Calculated properties

crystal, symmetry, system, theory, remark, result
orthorhombic (Pca2_1) Hf0.5Zr0.5O2(001) ferroelectric capacitor with Ti-terminated TiN(111) electrodes at zero bias, -, "8 cation planes thick, ordered alloy, rock-salt TiN strained to fit the film, abrupt single-domain model, polarization counted from cubic fluorite, with Sc in place of all the outermost cations and 1/2 O removed for each outermost cation at its top interface, polarized away from the top interface", PBEsol on r²SCAN+rVV10 geometries, the same calculation in HSE06 missed its lab check; the film became distorted at an interface, electron barrier (interface that the polarization points away from) 1.76 eV; electron barrier (interface that the polarization points toward) 0.29 eV; hole barrier (interface that the polarization points away from) 2.26 eV; hole barrier (interface that the polarization points toward) 3.73 eV
amorphous In-Ga-Zn-O (In:Ga:Zn = 2:3:1), -, "In atom (bonded to 6 O; 2.34 Å from the defect) at interstitial H (charge -1; as a hydroxyl; nearest metals In at 2.3 Å, Ga at 2.5 Å, Ga at 2.6 Å, Ga at 2.7 Å and Zn at 3.0 Å)", HSE06 on r²SCAN geometries, "such values missed their lab check, which had only other elements; a learned potential made the glass; metals trap two of the electrons, and in HSE06 such forms are almost never as stable as charge +1; includes a lasting rearrangement of the glass", quadrupole coupling C_Q of ¹¹⁵In 120 MHz
a-HfO2-coated a-InGaZnO4, -, "O atom (bonded to 2 Ga at 1.88 to 2.06 Å, 1 In at 2.22 Å and 1 Zn at 2.29 Å; 4.7 Å from the defect's centre; 1.6 Å into the amorphous InGaZnO4 from the interface) at a Ga vacancy with added 2 H (charge -1; 4.0 Å into the amorphous InGaZnO4 from the interface) in a stack", HSE, one small model of the interface; includes a wider rearrangement of the stack; the passivant doesn't stay bonded at the defect, intrinsic-atomic-orbital (IAO) charge of O (ground state) -0.86 e
H substituting for one Ti atom at a depth of 0.4 Å in Si/Ti-terminated TiSi(210), -, "axes b < c < a, H sits at the side of the vacancy, whose formation is included", r²SCAN+rVV10 on rescaled rev-vdW-DF2 geometries, the same calculation in rev-vdW-DF2 missed its lab check on pure metals, "substitution energy (H taken from gaseous ½ H2, Ti returned to solid Ti) 2.17 eV; segregation energy (from the like site 5.1 Å deep, negative if this site is favored) -1.28 eV"
non-crystalline Ta2O5, -, "reaction Ta-O + HCl → Ta-Cl + H-O of one molecule with one Ta-O bond, before the molecule arrives, at one 1.89 Å bond selected for its low-energy transition state, attacked Ta coordinated to 5 O, leaving O to 2 Ta at 160° to that bond", r²SCAN+rVV10, a learned potential made the glass, Bader charge of the attacked Ta 2.93 e; Bader charge of the leaving O -1.16 e
Ni_i in amorphous MgSiO3, -, "q = +2, midgap Fermi level, mean over the most stable site in each supercell", PBEsol on r²SCAN geometries, not checked against measurements; a learned potential made the glass; the glass settled further in some cells, solution energy (against bulk Ni) 2.57 eV; solution energy (against a free Ni atom) -2.89 eV
diamond-cubic Ge, "Fd-3m, cubic", "P-vacancy pair (P_Ge–Va_Ge), net magnetization 1 μB (q = 0), 0 μB (q = -1)", HSE, the spin is unsure; depends on the cell's size; such values missed their lab check, "relaxation energy (charge 0, from the geometry of charge -1) 0.09 eV; Huang Rhys factor (charge 0, from the geometry of charge -1) 8.0; effective phonon energy (charge 0, along the 0/-1 configuration coordinate) 11 meV; relaxation energy (charge -1, from the geometry of charge 0) 0.14 eV; Huang Rhys factor (charge -1, from the geometry of charge 0) 11; effective phonon energy (charge -1, along the 0/-1 configuration coordinate) 13 meV"
clean m-HfO2(001), -, "surface Hf atom (bonded to 5 O, and to N of the adsorbate; 0.8 Å below the adsorbate-free surface's top heavy atom) beside intact adsorbed HNMe2, adsorption density 0.95 nm⁻²", r²SCAN ΔSCF on r²SCAN+rVV10 geometries, "its lab check passed, but had no case like this; the surface is metastable, as it has a lower form; its calibration, in a metal, may not carry over; less sure for a transition metal in a compound", "core-level Hf 4f7/2 binding energy (from the vacuum level of the adsorbate-free surface, calibrated to one measured line) 22.10 eV"
interstitial H in amorphous In2O3 (in cells of 150 atoms), -, averaged over samples, r²SCAN + transition-state theory, "a learned potential made the glass; the activation energy is too high, to judge by measurements on In-Ga-Zn oxides", "activation energy of the defect's diffusivity (charge +1, 100 to 400 °C) 1.25 eV"
rutile TiO2, "P4_2/mnm, tetragonal", "Ti-site Tc (Tc_Ti), net magnetization 0 μB (q = +3), 1 μB (q = +2)", HISS, depends on the cell's size; such values missed their lab check, "relaxation energy (charge +3, from the geometry of charge +2) 1.00 eV; Huang Rhys factor (charge +3, from the geometry of charge +2) 16; effective phonon energy (charge +3, along the +3/+2 configuration coordinate) 55 meV; relaxation energy (charge +2, from the geometry of charge +3) 1.02 eV; Huang Rhys factor (charge +2, from the geometry of charge +3) 17; effective phonon energy (charge +2, along the +3/+2 configuration coordinate) 53 meV"
"Cd-doped SiGe (F-43m, 6.25% of Ge sites substituted, 1.5×10²¹ cm⁻³)", -, "ordered alloy, periodic dopants in charge state q = 0, undoped lattice parameters from r2SCAN, w/o SOC", HSE06 on r²SCAN geometries, this method missed its lab check, theoretical change in the band gap (undoped host with as many holes in jellium) 0.004 eV; optical effective mass (undoped host with as many holes in jellium) 0.387 m_e; unscreened plasma energy (undoped host with as many holes in jellium) 3.23 eV
"CO* on O-precovered Rh(111), 11.9 O nm⁻²", -, surface cell area 1.01 nm², optB88-vdW//rev-vdW-DF2, the same calculation in rev-vdW-DF2 missed its lab check on clean surfaces, adsorption energy (negative if bound) -1.46 eV; change in adsorption energy from the clean surface (positive if weaker) 0.54 eV
AuAl2, Fm-3m, "free-standing 0.42 nm thick (110) film, 2 atomic layers, 300 K, current along [001]", r²SCAN, not checked against measurements, ballistic conductance per width (Fermi level shifted by -0.2 eV) 3.95 G₀/nm; ballistic conductance per width (Fermi level shifted by -0.1 eV) 3.75 G₀/nm; ballistic conductance per width (Fermi level shifted by +0.1 eV) 3.72 G₀/nm; ballistic conductance per width (Fermi level shifted by +0.2 eV) 3.99 G₀/nm
parallel bilayer of CdCl2 on HfSe2 with its upper layer shifted 7/12 of the cell's long diagonal from AbC CaB stacking, -, "upper-case anion and lower-case cation sites, lettered from below, strained to a common lattice, AbC AbC located at 1/3", r²SCAN+rVV10, not checked against measurements, energy relative to AbC AbC stacking 12.52 meV per unit cell; interlayer spacing between the facing atomic planes 3.203 Å; electrostatic potential step (vacuum above minus below) 33.2 mV
"Si(111)-2×2 with adatoms plus rest atoms, clean", -, "F atom (bonded to Si of the surface) of reacted HF (split into F (on Si) and H (on Si)), adsorption density 0.65 nm⁻²", HSE06 ΔSCF on r²SCAN+rVV10 geometries, not checked against measurements; the real surface's full reconstruction is left out; other products may be lower, core-level F 1s binding-energy shift (relative to F bonded to H in gaseous HF) -3.82 eV
N on Se's site beside N on Se's site across the layer in free-standing monolayer 2H-MoSe2, -, -, r²SCAN+rVV10, -, most stable charge with Fermi level in mid gap 0.00 e
CoSi2(111) (Si/Co/Si trilayer termination) + 16.4 O/nm² (adsorbed on the bare surface), -, 1.10 nm² surface cell, r²SCAN+rVV10, "a rebuilt layer, which a real surface needn't reach; from a provisional projection; the slab may be too thin", mean ICOHP of the intact back bonds to Co before the modification (surface Si bonded to 1 O of the added atoms) -1.79 eV; mean ICOHP of the intact back bonds to Co after the modification (surface Si bonded to 1 O of the added atoms) -2.26 eV
"one NO molecule on free-standing single-layer graphene with one O-substituted nanopore (six C atoms of one ring removed, 6 edge C → O)", -, -, r²SCAN+rVV10, -, zero-point correction to the energy relative to the free gas (at the transition state for passing through) 0.035 eV
reaction Cu(P(CH3)3)(Cp)* → Cu(Cp)* + P(CH3)3* on Al/Cu-terminated η2-CuAl(001) (axes b < c < a), -, -, optB88-vdW//rev-vdW-DF2, the same calculation in rev-vdW-DF2 missed its lab check, activation barrier from the adsorbed reactant 0.09 eV; energy of the transition state relative to the gas-phase reactant -1.97 eV
rocksalt CaO with 8 Ca replaced by Sr in a supercell of 16 formula units, -, "stress-free P1 structure, one SQS configuration", HSE06 on r²SCAN+rVV10 geometries, not checked against measurements, theoretical band gap 4.97 eV
reaction Ru(hfac)2(CO)2* → Ru(hfac)(CO)2* + hfac* on Ru(0001) precovered with 23.9 B per nm², -, "1.59 nm² cell, hfac: hexafluoroacetylacetonate", RPBE//rev-vdW-DF2, "the surface itself rearranges; the search may have missed a lower arrangement of the layer; the clean surface was searched harder than the layer; only an estimate, as no saddle converged; the clean surface's value is doubtful; it binds differently on the clean surface", "energy of the transition state less that on the clean surface, both relative to the gas 0.78 eV"
a Ga vacancy near the interface of pseudomorphic Al0.25Ga0.75N on GaN(0001), -, "1.6 Å into the Al0.25Ga0.75N from interface 1, the Ga face, (0001), of GaN against Al0.25Ga0.75N, at a site bonded to 4 N", TASK, one site in one model; a metastable level in HSE06; a broken-symmetry spin state; the same calculation in HSE06 missed its lab check, transition level above valence band of GaN (+1/0) 0.01 eV
Mo(110)–monoclinic HfO2(010)–Mo(110) junction with O added at an areal density of 5.6 nm⁻², -, Mo atom (bonded to 1 N at 1.90 Å and 10 Mo at 2.59 to 3.36 Å; bonded to the added N; in the electrode's outer plane) at N on O's site (1.7 Å into the monoclinic HfO2(010) from the electrode's outer plane) in a stack, r²SCAN ΔSCF, atoms' shifts narrowly missed their lab check; one small model of the interface, core-level Mo 3d binding-energy shift (relative to the same atom without the defect) 0.10 eV
a-InGaZnO4 terminated by OH at an areal density of 6.9 nm⁻², -, "band of the antisymmetric C-H stretch of CH3 bonded to C (4 modes per cell) at the reacting site before the step O-AlMe(OiPr)* + H2O → O-Al(OH)(OiPr)* + CH4 (earlier: AlMe2(OiPr) monomer binds at O-H and loses Me as CH4), cell area 1.2 nm²", rev-vdW-DF2, "not checked against measurements; one small patch, and a learned potential made the glass", "infrared intensity (per cell, field normal to the surface) 10 km/mol"
amorphous GaZnO_x (Ga/Zn = 1/2), -, "O atom (bonded to 1 Ga and 2 Zn; 3.37 Å from the defect) at an O vacancy holding one H (charge +1; as H on metal; the missing O was bonded to 1 Ga and 3 Zn; nearest metals Ga at 1.9 Å, Zn at 2.0 Å, Zn at 2.5 Å, Zn at 2.6 Å and Zn at 3.5 Å)", LAK on r²SCAN geometries, such values missed their lab check; a learned potential made the glass, quadrupole coupling C_Q of ¹⁷O 5.24 MHz
amorphous In-Ga-Zn-O (In:Ga:Zn = 1:3:6), -, "Zn atom (neighbours O at 1.86, 1.89 and 1.93 Å; nearest metal Ga at 2.98 Å; 3.65 Å from the defect) at interstitial H (charge +1; as a hydroxyl; nearest metals Zn at 2.2 Å, Zn at 2.4 Å, Ga at 2.4 Å, In at 2.7 Å and Zn at 2.8 Å)", r²SCAN, "not checked against measurements; a learned potential made the glass; without the cell's charged background, about 0.2 eV higher per unit of positive charge; with the core hole its sign may differ", initial-state Zn 1s binding-energy shift (relative to its element's mean in the defect-free film) 0.71 eV; initial-state Zn 1s binding-energy shift (relative to the same atom without the defect) 0.89 eV
non-crystalline GeSe, -, "reaction Ge-Se + H2O → Ge-OH + H-Se of one molecule with one Ge-Se bond, product state, one 2.4 Å Ge–Se bond chosen for a low-energy product, attacked Ge bonded to 4 Se, leaving Se bonded to 2 Ge at 94° to the reacting bond", r²SCAN+rVV10, a learned potential made the glass, Bader charge of the attacked Ge 1.36 e; Bader charge of the leaving Se -0.24 e; Bader charge of the molecule's O -1.24 e; Bader charge of the transferred H 0.01 e
4H-SiC, P63mc, "C on Si's site next to Cl on C's site, 4H polytype, charge +2, spin 1/2, on the hexagonal site of Si and the quasi-cubic site of C, about Cs symmetry, nucleus: Si with 4 C at 1.87 to 1.91 Å, 2.61 Å from the atom with the most spin, mean of 2 alike", HSE, the isotropic part lacks core polarization, isotropic ²⁹Si hyperfine coupling a -56.2 MHz; axial ²⁹Si hyperfine coupling b (A∥ = a + 2b) -3.45 MHz
amorphous In-Ga-Zn oxide (In:Ga:Zn = 4:1:1), -, "In atom (bonded to 5 O; 3.88 Å from the defect) at an O vacancy holding one H (charge +1; as H on metal; the missing O was bonded to 3 In and 1 Zn; nearest metals In at 2.2 Å, In at 2.3 Å, Zn at 2.5 Å, In at 2.6 Å and Ga at 3.3 Å)", r²SCAN, "not checked against measurements; a learned potential made the glass; without the cell's charged background, about 0.2 eV higher per unit of positive charge; with the core hole its sign may differ", initial-state In 1s binding-energy shift (relative to its element's mean in the defect-free film) 0.10 eV; initial-state In 1s binding-energy shift (relative to the same atom without the defect) 0.03 eV
zircon-type ZrSiO4, -, "Mo in an interstitial position (Mo_i), using elemental reference phases for the atomic chemical potentials", rev-vdW-DF2 with HSE06 band edges, a lower state may be missing; not checked against measurements, formation energy with Fermi level in mid gap 5.01 eV; most stable charge with Fermi level in mid gap 2 e
vacuum-separated ZrO2 (101) slab containing 8 cation planes and constructed from the non-centrosymmetric orthorhombic structure (space group Pca2_1), -, "bulk P along [001], H2O surface density of 5 per 37 Å² on each of the two faces", r²SCAN+rVV10, not checked against measurements; it may have no barrier to the lower form; some molecules are loosely bound and turn easily; sensitive to the arrangement of H; only metastable; the k-mesh can miss a band edge, electron affinity (polarization's positive face) 0.96 eV
pristine TiN(100), -, "C atom (in C10H24N3W; bonded to N and 3 C; one of 2 alike) of the adsorbed product of the step W(NtBu)2(NMe2)2 → W(NtBu)2(NMe2)* + NMe2*, adsorption density 0.86 nm⁻²", r²SCAN on r²SCAN+rVV10 geometries, the product may have lower forms, Bader charge of C (ground state) 0.48 e; range of the initial-state C 1s shifts over the like atoms (highest less lowest) 0.07 eV